Computed values

| Compound | Space group | Theory | Result |
|---|---|---|---|
| CoPd2PtSe6 | R-3 | HSE06 | C33 77.05 GPa; C44 17.34 GPa; ω_max(Γ) of the simulation cell 255.5 1/cm; VRH Poisson's ratio 0.345; polycrystalline P-wave velocity 3.550 km s⁻¹; polycrystalline shear wave velocity 1.727 km s⁻¹ |
| Pd2Zn5 | P4/mbm | PBEsol | C33 230.8 GPa; C44 29.38 GPa; VRH Poisson's ratio 0.357; polycrystalline P-wave velocity 4.505 km s⁻¹; polycrystalline shear wave velocity 2.125 km s⁻¹; elastic-constant Debye temperature TD 290.9 K |
| Li3Hg2In3S8 | P-4 | PBEsol | C33 57.96 GPa; C44 24.58 GPa; ω_max(Γ) of the simulation cell 379.6 1/cm; VRH Poisson's ratio 0.339; polycrystalline P-wave velocity 3.749 km s⁻¹; polycrystalline shear wave velocity 1.850 km s⁻¹ |
| TiNb2Mo5 | I4/mmm | PBEsol | C33 388.8 GPa; C44 60.53 GPa; VRH Poisson's ratio 0.346 |
| Sc3PtZn3Si2 | P-62m | PBEsol | C33 167.1 GPa; C44 85.63 GPa; VRH Poisson's ratio 0.285; polycrystalline P-wave velocity 5.430 km s⁻¹; polycrystalline shear wave velocity 2.978 km s⁻¹; elastic-constant Debye temperature TD 388.9 K |
| LaYSb | P4/nmm | PBEsol | C33 127.9 GPa; C44 23.79 GPa; VRH Poisson's ratio 0.278; polycrystalline P-wave velocity 4.008 km s⁻¹; polycrystalline shear wave velocity 2.223 km s⁻¹; elastic-constant Debye temperature TD 237.2 K |
| Mn5Ni | P-62m | PBEsol | C33 567.2 GPa; C44 134.0 GPa; VRH Poisson's ratio 0.310; polycrystalline P-wave velocity 7.304 km s⁻¹; polycrystalline shear wave velocity 3.834 km s⁻¹; elastic-constant Debye temperature TD 587.4 K |
| Ca2Mg2Cu | R-3m | PBEsol | C33 65.52 GPa; C44 11.46 GPa; VRH Poisson's ratio 0.265; polycrystalline P-wave velocity 4.766 km s⁻¹; polycrystalline shear wave velocity 2.696 km s⁻¹; elastic-constant Debye temperature TD 305.0 K |
| TaNb2Si2 | P4/mbm | r2SCAN | C33 317.9 GPa; C44 141.7 GPa; energy relative to the composition-weighted average of Nb3Si2 and Ta3Si2 in their P4/mbm forms -23.08 meV atom⁻¹; VRH Poisson's ratio 0.254; polycrystalline P-wave velocity 6.493 km s⁻¹; polycrystalline shear wave velocity 3.727 km s⁻¹ |
| Zr4CrZn3 | P4/mmm | PBEsol | C33 145.9 GPa; C44 50.23 GPa; VRH Poisson's ratio 0.341; polycrystalline P-wave velocity 4.982 km s⁻¹; polycrystalline shear wave velocity 2.446 km s⁻¹; elastic-constant Debye temperature TD 315.0 K |
| Rb2TiCl4Br2 | I4/mmm | PBEsol | C33 18.50 GPa; C44 8.63 GPa; VRH Poisson's ratio 0.275; polycrystalline P-wave velocity 2.563 km s⁻¹; polycrystalline shear wave velocity 1.429 km s⁻¹; elastic-constant Debye temperature TD 154.9 K |
| La3Ir2PtSn3 | P-62m | PBEsol | C33 181.7 GPa; C44 55.37 GPa; VRH Poisson's ratio 0.309; polycrystalline P-wave velocity 4.047 km s⁻¹; polycrystalline shear wave velocity 2.129 km s⁻¹; elastic-constant Debye temperature TD 250.8 K |
| Nb4InC2Se | P-6m2 | PBEsol | C33 298.2 GPa; C44 119.8 GPa; VRH Poisson's ratio 0.259; polycrystalline P-wave velocity 6.261 km s⁻¹; polycrystalline shear wave velocity 3.570 km s⁻¹; elastic-constant Debye temperature TD 480.2 K |
| Ti4Al3 | P6_3/m | PBEsol | C33 205.7 GPa; C44 67.75 GPa; VRH Poisson's ratio 0.262; polycrystalline P-wave velocity 7.182 km s⁻¹; polycrystalline shear wave velocity 4.080 km s⁻¹; elastic-constant Debye temperature TD 536.4 K |
| ordered Hf0.25Zr0.75IrSb | P-42m | r2SCAN | C33 243.4 GPa; C44 63.60 GPa; energy relative to the composition-weighted average of HfIrSb and ZrIrSb in their P-42m forms -15.05 meV atom⁻¹; VRH Poisson's ratio 0.305; polycrystalline P-wave velocity 4.690 km s⁻¹; polycrystalline shear wave velocity 2.483 km s⁻¹ |
| MgSc2Au4In | R-3m | PBEsol | C33 185.6 GPa; C44 30.37 GPa; VRH Poisson's ratio 0.361; polycrystalline P-wave velocity 3.729 km s⁻¹; polycrystalline shear wave velocity 1.737 km s⁻¹; elastic-constant Debye temperature TD 220.8 K |
| ordered SrSe0.75Te0.25 | I4/mmm | PBEsol | C33 102.4 GPa; C44 19.22 GPa; ω_max(Γ) of the simulation cell 168.0 1/cm; VRH Poisson's ratio 0.240; polycrystalline P-wave velocity 4.078 km s⁻¹; polycrystalline shear wave velocity 2.384 km s⁻¹ |
| Sc2SiO5 | I41/amd | PBEsol | C33 218.9 GPa; C44 93.62 GPa; VRH Poisson's ratio 0.275; polycrystalline P-wave velocity 9.430 km s⁻¹; polycrystalline shear wave velocity 5.254 km s⁻¹; elastic-constant Debye temperature TD 753.7 K |
| TaRhAl2 | P4/mmm | PBEsol | C33 229.6 GPa; C44 131.1 GPa; VRH Poisson's ratio 0.285; polycrystalline P-wave velocity 5.674 km s⁻¹; polycrystalline shear wave velocity 3.112 km s⁻¹; elastic-constant Debye temperature TD 421.5 K |
| LaCu6Si2 | P4/mmm | HSE06 | C33 178.4 GPa; C44 71.01 GPa; VRH Poisson's ratio 0.282 |
| NiAgCu5 | I4mm | PBEsol | C33 181.1 GPa; C44 89.97 GPa; VRH Poisson's ratio 0.354; polycrystalline P-wave velocity 4.954 km s⁻¹; polycrystalline shear wave velocity 2.352 km s⁻¹; elastic-constant Debye temperature TD 344.4 K |
| In2Al5As6Sb | R3m | PBEsol | C33 120.5 GPa; C44 27.38 GPa; VRH Poisson's ratio 0.285; empirical-model Hv 4.634 GPa |
| ordered Sr0.5Ca0.5ZnSi | P-3m1 | PBEsol | C33 63.81 GPa; C44 41.05 GPa; VRH Poisson's ratio 0.193; polycrystalline P-wave velocity 5.366 km s⁻¹; polycrystalline shear wave velocity 3.309 km s⁻¹; elastic-constant Debye temperature TD 389.7 K |
| Nb3Se2 | I4/mmm | LDA | C33 61.25 GPa; C44 17.83 GPa; VRH Poisson's ratio 0.248 |